Crystal; Space group; Functional; Result
Tl3YNp2Se6; C2/m; r2SCAN+rVV10; "occupied Np 5f band center relative to the valence band maximum -0.77 eV; 4p orbital population per Se atom (occupied states) 4.5; occupied Se 4p band center relative to the valence band maximum -2.99 eV"
Tl2CdSnBr6; R3; r2SCAN+rVV10; "occupied Sn 5s band center relative to the valence band maximum -4.99 eV; 5p orbital population per Sn atom (occupied states) 1.4; 4p orbital population per Br atom (occupied states) 5.5; occupied Br 4p band center relative to the valence band maximum -2.32 eV"
Na2TlRhCl6; R3; r2SCAN+rVV10; occupied Cl 3p band center relative to the valence band maximum -2.58 eV
BaSnS2; Pnma; r2SCAN+rVV10; occupied S 3p band center relative to the valence band maximum -2.32 eV
LaCuSnSeS2; Cmcm; DFT (r2SCAN); "occupied Sn 5s band center relative to the valence band maximum -5.71 eV; 5p orbital population per Sn atom (occupied states) 1.5; 4p orbital population per Se atom (occupied states) 4.7; occupied Se 4p band center relative to the valence band maximum -2.62 eV; 3p orbital population per S atom (occupied states) 4.7; occupied S 3p band center relative to the valence band maximum -2.84 eV"
GaCr3S5; P1; DFT (r2SCAN); occupied S 3p band center relative to the valence band maximum -3.32 eV
Tl2VI4Br2; C2/m; r2SCAN+U+rVV10; "occupied I 5p band center relative to the valence band maximum -1.51 eV; 4p orbital population per Br atom (occupied states) 5.3; occupied Br 4p band center relative to the valence band maximum -2.51 eV"
RbTlCoI4; P21/m; r2SCAN+U+rVV10; "occupied Co 3d band center relative to the valence band maximum -3.51 eV; 5p orbital population per I atom (occupied states) 5.5; occupied I 5p band center relative to the valence band maximum -1.21 eV"
KNaIn2Br6; R3; r2SCAN+rVV10; occupied Br 4p band center relative to the valence band maximum -2.38 eV
LiTl2CdBr5; Cmc21; r2SCAN+rVV10; occupied Br 4p band center relative to the valence band maximum -2.08 eV
AlTi4Se4S4; F-43m; DFT (r2SCAN); occupied S 3p band center relative to the valence band maximum -3.60 eV
BaCuScSe3; Cmcm; DFT (r2SCAN); occupied Se 4p band center relative to the valence band maximum -3.00 eV
BaMnSi2S6; C2/c; DFT (r2SCAN); occupied S 3p band center relative to the valence band maximum -2.70 eV
Cs2PuI4Cl2; C2/m; r2SCAN+U; "occupied I 5p band center relative to the valence band maximum -1.02 eV; 3p orbital population per Cl atom (occupied states) 5.4; occupied Cl 3p band center relative to the valence band maximum -2.20 eV"
MnGeS3; P21/c; r2SCAN+rVV10; occupied S 3p band center relative to the valence band maximum -3.12 eV
Pb2MnSnBr8; P2/m; r2SCAN+U+rVV10; "occupied Sn 5s band center relative to the valence band maximum -5.04 eV; 5p orbital population per Sn atom (occupied states) 1.4; 4p orbital population per Br atom (occupied states) 5.4; occupied Br 4p band center relative to the valence band maximum -2.34 eV"